compound & symmetry & method & remark & maximum zone-center phonon frequency (no LO-TO splitting) [cm-1] \\
\hline
LuTaO4 & P-4m2 & DFT (PBE) & without LO-TO splitting & 647 \\